DFT results

Crystal & Space group & Case & Theory & Remark & Result \\
\hline
In$_2$Te$_2$Se & Cc, no. 9 & - & r²SCAN+rVV10 & - & shear modulus 13 GPa; Young's modulus of elasticity 32 GPa \\
Li2Mo3S4 & P1 & - & HSE06 & - & theoretical E$_{gap}$ 2.2 eV \\
LiCr$_4$N$_5$(1$\bar{2}$2) & P$\bar{1}$, no. 2 & - & r2SCAN & - & WF 4.3 eV \\
CdF$_2$·2H$_2$O & I$\bar{4}$m2, no. 119 & scheme: MBD-FI, parts: layers & HSE06+MBD-FI (on r²SCAN+rVV10's structures) & - & exfoliation energy at the HSE06+MBD-FI level 94.2 meV Å⁻² \\
LiSrCaMg$_2$AlN$_4$ & C2/m, no. 12 & - & r2SCAN & - & V/N 13 Å3/atom \\
CuW$_2$O$_6$ & Immm, no. 71 & - & r²SCAN+U & - & total magnetic moment per atom 0.1 μ_B/atom \\
LaRu$_2$B$_2$(110) & Fddd, no. 70 & - & r²SCAN+rVV10 & - & WF 4.3 eV \\
BaGa$_2$ZrO$_6$ & P$\bar{1}$, no. 2 & - & r2SCAN & - & total magnetic moment per atom 0.0 μ_B/atom \\
Sr$_2$HfSe$_4$ & Pbca, no. 61 & - & r²SCAN+rVV10 & - & total magnetic moment per atom 0.0 μ_B/atom \\
Li7Ag32InF40 & P-4 & (110) surface & r2SCAN & perhaps lowered by a distortion & surface energy 0.5 J/m2 \\
Ba$_4$O$_3$ & R$\bar{3}$m, no. 166 & - & rev-vdW-DF2 & - & theoretical E$_{gap}$ 0.0 eV \\
Zn$_2$ScSbO$_6$(0001) & R3, no. 146 & - & r2SCAN & may be polar & surface energy 1.6 J/m2 \\
CdSnSe$_2$ & R$\bar{3}$m, no. 166 & - & r2SCAN & - & ΔH$_f$ -0.5 eV/atom \\
SrLaZnTaO$_6$ & P2$_1$, no. 4 & - & HSE06 & - & theoretical lowest direct bandgap 5.66 eV \\
Tl4ZrS4 & P-1 & - & r²SCAN+rVV10 & - & total magnetic moment per atom 0.0 μ_B/atom \\
ZnAl$_2$GeAs$_4$ & I$\bar{4}$2m, no. 121 & H interstitial defect (H$_{i}$) & r²SCAN+rVV10, against HSE06's band edges & - & donor transition level below the conduction band minimum 0.67 eV; defect acceptor level above the valence band edge 0.94 eV; ionization energy of the deepest defect level, measured from the nearer band edge 0.67 eV; H⁺ interstitial formation energy at the valence band edge 1.00 eV \\
LiMgCd$_2$BeInS$_6$ & P2/m, no. 10 & - & r²SCAN+rVV10 & - & ΔH$_f$ -1.0 eV/atom \\
BaSc$_3$GeN$_2$ & I4/mmm, no. 139 & - & r2SCAN & - & largest local moment 0.26 μB; net magnetization 0.08 T; magnitude of the spin polarisation P at the Fermi energy 82 % \\
KBaScMoO$_6$ & F$\bar{4}$3m, no. 216 & - & r2SCAN & - & V/N 13 Å3/atom \\
ordered In$_{0.3}$Al$_{0.7}$Sb(101) & C222, no. 21 & - & r²SCAN+rVV10 & - & surface energy 0.7 J/m2 \\
NaHf2N3 & Fddd & - & r2SCAN & - & V/N 12 Å3/atom \\
Mo$_2$Pd & C2/m, no. 12 & - & r2SCAN & - & shear modulus 85 GPa; Young's modulus of elasticity 229 GPa \\
Zr$_2$CoRu(331) & Fm$\bar{3}$m, no. 225 & - & r2SCAN & - & WF 3.7 eV \\
α-silver(II) sulfate & C2/c, no. 15 & - & r2SCAN & - & ΔH$_f$ -1.0 eV/atom \\